{"formula": "InGaZnO4", "sg": "P2/m, no. 10", "case": "Hf_Ga defect, Ga and Zn ordered in rows, charge +1, atom: O with 1 Ga at 1.90 Å, 1 Hf at 1.99 Å and 2 Zn at 2.01 to 2.44 Å, 2.0 Å from the defect", "xc": "r²SCAN", "O Bader charge q (ground state) [e]": -1.30, "change in O Bader charge relative to the perfect crystal [e]": 0.00}
{"formula": "Ta2C", "sg": "P-3m1, no. 164", "case": "Cu_C defect, rich limits set by the pure elements or spontaneous vacancies, ignoring other compounds", "xc": "RPBE on r²SCAN geometries", "remark": "not checked against measurements", "dissolution energy of Cu from bulk Cu (Ta-rich) [eV]": 3.85, "dissolution energy of Cu from bulk Cu (C-rich) [eV]": 5.84}
{"formula": "CsCl-type RuSi(110) slab with one Ta-for-Si substitution 4.2 Å below its Ru/Si-terminated surface", "xc": "rev-vdW-DF2", "remark": "this method missed its lab check on pure metals", "ΔE_sub (Ta from Ta(s), Si to Si(s)) [eV]": 0.40}
{"formula": "amorphous In-Ga-O with In:Ga = 3:1", "case": "Ga atom (neighbours O at 1.85, 1.86 and 1.92 Å; H at 1.57 Å; nearest metal In at 3.15 Å; 1.57 Å from the defect) at an O vacancy holding one H (charge +1; as H on metal; the missing O was bonded to 2 In and 1 Ga; nearest metals Ga at 1.8 Å, In at 2.6 Å, In at 2.6 Å, Ga at 2.9 Å and In at 3.6 Å)", "xc": "r²SCAN", "remark": "such values missed their lab check; a learned potential made the glass", "⁷¹Ga quadrupole coupling constant (C_Q) [MHz]": -19.7, "EFG asymmetry parameter η": 0.82}
{"formula": "hydroxylated monoclinic ZrO2(-111), with 4.5 bridging OH per nm²", "case": "reaction [C5H7O2]* + MoO2Cl2 → Cl* + [C5H7O2]MoO2Cl* at a full inhibitor layer of acetylacetone (enol) (bound by Hacac + OH* → C5H7O2* + H2O; 3.0 per nm²), less one molecule per cell,, 1.33 nm² cell, gas at 10 Pa", "xc": "transition-state theory on rev-vdW-DF2//r²SCAN+rVV10", "remark": "not checked against measurements; the product can fall back, so it assumes a further step that takes 1 s; the reference layer relaxed to a lower form; with estimated vibrations", "lg(r_net / s⁻¹) per site, competing pathways excluded, T = 250 °C": -11.9, "lg(r_net / s⁻¹) per site, competing pathways excluded, T = 400 °C": -12.6, "lg(r_net / s⁻¹) per site, competing pathways excluded, T = 550 °C": -13.0}
{"formula": "Si dangling bond bonded to two C atoms and one N atom near the interface between nitrided SiO2 and 4H-SiC(11-20)", "case": "0.6 Å into the 4H-SiC from interface 1, total charge 0, reaction: Si• + HCl → Si-Cl + H", "xc": "r²SCAN", "remark": "one path at one site in one model; the start is hardly a minimum; the reactants have a lower arrangement; the products have a lower arrangement; only H's modes are counted; not checked against measurements", "ZPE correction to the forward barrier (H) [eV]": -0.025, "zero-point energy contribution to the forward reaction barrier for deuterium [eV]": -0.017, "ΔZPE‡_rev (H) [eV]": 0.090, "zero-point energy correction to the reverse barrier for deuterium [eV]": 0.064, "ZPE correction to the reaction energy (H) [eV]": -0.115, "ΔZPE of reaction for D [eV]": -0.081}
{"formula": "gas-phase reaction [BH2Me]2 → 2 BH2Me", "xc": "a collision-limit estimate on ωB97M-V//PBE0-D3(BJ)", "remark": "not checked against measurements", "log10 of the upper limit to the high-pressure-limit rate constant (s⁻¹) at 200 °C": 5.0, "log10 of the upper limit to the high-pressure-limit rate constant (s⁻¹) at 300 °C": 7.5, "log10 of the upper limit to the high-pressure-limit rate constant (s⁻¹) at 400 °C": 9.2}
{"formula": "monoclinic (P21/c) Hf0.5Zr0.5O2 with Bi on 18.8% of the cation sites and compensating vacancies on 4.69% of the O sites", "case": "stress-free, one quasi-random Hf13Zr13Bi6O61 cell", "xc": "LDA", "remark": "not checked against measurements", "relative energy (polar Pca2_1 phase = 0) [meV per formula unit]": 23.5}
{"formula": "Si(111):Cl with one Cl per top Si", "case": "etch step (*Si)SiCl3 + HCl(g) → *SiH + SiCl4(g) (HCl breaking the last Si-Si back bond; once the site has reacted with 2 HCl), 1.15 nm² cell", "xc": "rev-vdW-DF2//r²SCAN+rVV10", "remark": "not checked against measurements; includes the strain of a crowded layer", "E_ads before reaction (negative = bound) [eV]": -0.15, "E_rxn, isolated reactants to isolated products [eV]": -2.61}
{"formula": "sixth transition state in the aqueous cleavage of the Si-N bond of Si(NHSiH3)3-NH2 (a cluster model of silicon nitride) by HF with H3PO4", "case": "3 further explicit waters, etchant at 1 mol/L, its parts already together, associative path; at this point: Si-N breaks", "xc": "B3LYP-D4/C-PCM", "Si–N(leaving group) distance [angstrom]": 2.829, "magnitude of the imaginary wavenumber [cm^-1]": 94}
{"formula": "SiC", "sg": "P63mc, no. 186", "case": "C_Si at the (0001) double Shockley stacking fault (2SSF) of type (6,2), 4H polytype, Zhdanov numbers counted towards the Si face, charge 0, relative to its cubic site in the bulk", "xc": "r²SCAN (VASP)", "remark": "not checked against measurements", "E_site (cubic stacking, 0.9 Å from the fault midplane toward the anion face) [eV]": 0.007, "site energy at 1.6 Å from the fault center toward the cation face (cubic stacking) [eV]": 0.008, "E_site (cubic stacking, 3.5 Å from the fault midplane toward the anion face) [eV]": 0.009, "site energy at 4.1 Å from the fault center toward the cation face (cubic stacking) [eV]": 0.017, "site energy at 13.5 Å from the fault center toward the anion face (hexagonal stacking) [eV]": 0.044}
{"formula": "gas-phase dissociation CCl3O⁺ (in loosely held pieces) → CCl3 + O⁺", "case": "parent molecule: trichloromethoxy radical", "xc": "ωB97M-V//ωB97X-D3(BJ)", "remark": "not checked against measurements; unsure, as CCSD(T) disagrees", "dissociation energy (T = 0 K) [eV]": 9.29}
{"formula": "one Ru adatom on freestanding perfect 1H-WSe2 monolayer with the in-plane lattice expanded by 2% biaxially", "xc": "HSE06+rVV10 on r²SCAN+rVV10 geometries", "remark": "not checked against measurements; a trap on the path costs more to leave", "through-plane migration barrier across the sheet from the landing site [eV]": 0.64}
{"formula": "AlHF2/IrAl(110) with mixed Al/Ir termination", "xc": "detailed balance with unit sticking on optB88-vdW//rev-vdW-DF2", "remark": "the same calculation in rev-vdW-DF2 missed its lab check on binding energies; a bond is so stretched that an adsorbate may be little more than its pieces", "log₁₀ of the desorption rate coefficient in s⁻¹ at 200 °C": -13.8, "log₁₀ of the desorption rate coefficient in s⁻¹ at 300 °C": -8.4, "log₁₀ of the desorption rate coefficient in s⁻¹ at 400 °C": -4.7}
{"formula": "ion-pair production in the gas phase (e + ReCl2 → ReCl⁺ + Cl⁻ + e)", "xc": "r²SCAN-D4//ωB97X-D3(BJ)", "remark": "not checked against measurements", "thermodynamic threshold (T = 0 K) [eV]": 8.86}
{"formula": "O substituting for C in a TaC(001)/monoclinic HfO2(001)/TaC(001) stack", "case": "4.4 Å inside the electrode from interface 1, at a site bonded to 6 Ta, 7.5×10¹³ per cm²", "xc": "LAK", "remark": "one site in one model", "Bader charge of the O atom [e]": -1.47}
{"formula": "hydroxylated α-cristobalite SiO2(101) (single silanols, 4.9 OH/nm²)", "case": "N atom (in C9H22N3, which has no bond to the surface; bonded to 3 C) of reacted N,N'-diisopropyl-N'',N''-dimethylguanidine (turned into C9H22N3 (with H from the slab, with no bond to the surface)), coverage 0.61 per nm²", "xc": "HSE06 ΔSCF on r²SCAN+rVV10 geometries", "remark": "not checked against measurements; other products may be lower", "core-level N 1s binding-energy shift (relative to N bonded to 3 C in gaseous Hguan) [eV]": 1.37}
{"formula": "gas-phase dissociative ionization e⁻ + TiCp(NH2)2 → Ti(NH2)2⁺ + Cp + 2 e⁻", "xc": "r²SCAN-D4//ωB97X-D3(BJ)", "remark": "not checked against measurements", "thermodynamic threshold (T = 0 K) [eV]": 10.45}
{"formula": "β-Ga2O3", "sg": "C2/m", "case": "Mg on Ga's site next to a vacancy of O, charge 0, spin 1/2, on the O site with 3 Ga at a mean 1.91 Å and the Ga site with 6 O at a mean 2.00 Å, about C1 symmetry, nucleus: Mg with 5 O at 1.96 to 2.11 Å, part of the defect, 3.45 Å from the atom with the most spin", "xc": "DD-PBE0 on HSE06 geometries", "remark": "this charge is never the stable one; the isotropic part lacks core polarization", "²⁵Mg isotropic hyperfine coupling constant [MHz]": -2.86, "anisotropic ²⁵Mg hyperfine coupling constant b (A∥ = a + 2b) [MHz]": -0.52}
{"formula": "a-HfO2 (6.7 OH/nm²)", "case": "reaction O-H* + Hf(NMe2)4 → O-Hf(NMe2)3* + HNMe2 (Hf(NMe2)4 = tetrakis(dimethylamido)hafnium), 1.19 nm² cell", "xc": "r²SCAN+rVV10", "remark": "one patch of a glass that a learned potential made", "partial charge of the reacting O atom at the transition state from Bader analysis [e]": -1.37, "partial charge of the reacting H atom at the transition state from Bader analysis [e]": 0.58, "partial charge of the reacting Hf atom at the transition state from Bader analysis [e]": 2.52, "partial charge of the reacting N atom at the transition state from Bader analysis [e]": -1.24}
{"formula": "Ni at the Σ5 (210)[001] symmetric tilt grain boundary in fcc Rh", "case": "substituting for Rh, 6.19 solute atoms per nm²", "xc": "r²SCAN + Landauer transport", "remark": "this method missed its lab check on pure metals' clean boundaries; the solute changed the boundary's structure; what a magnetic solute adds depends strongly on the functional; the functionals differ on the solute's moment; may not be converged", "solute contribution to the specific grain boundary resistance [fΩ m²]": 0.138, "RA product [fΩ m²]": 0.447, "mean electron reflectivity [%]": 51.3, "Landauer conductance per unit area [×10¹⁵ S/m²]": 1.148}
{"formula": "anatase (TiO2)", "case": "Cu_Ti defect, charge -1, spin 1, about D2d symmetry, nucleus: Ti with 6 O at 1.90 to 2.01 Å, 3.01 Å from the atom with the most spin, mean of 4 alike", "xc": "DD-PBE0 on HSE06 geometries", "Voronoi spin population of the atom [electrons]": -0.003}
{"formula": "Al(CH2CHCH2)(C2H5)2* dissociation into Al(C2H5)2* and CH2CHCH2* on the Al/Co-terminated CoAl(110) surface", "xc": "harmonic transition-state theory on RPBE//rev-vdW-DF2", "remark": "the saddle has no imaginary mode on a rigid slab", "log10 of the site-normalized backward rate constant in s⁻¹ at unit coverages, 300 °C": 11.0, "log10 of the probability of reaction per surface impingement from the gas at 300 °C": 0.0}
{"formula": "w-AlN:Yb with Yb at 8.33% of cation sites", "case": "stress-free, one quasi-random Al44Yb4N48 cell, single domain", "xc": "r²SCAN", "remark": "not checked against measurements", "elastic modulus C11 [GPa]": 364, "elastic modulus C12 [GPa]": 139, "elastic modulus C13 [GPa]": 115, "elastic modulus C33 [GPa]": 329, "elastic modulus C44 [GPa]": 112}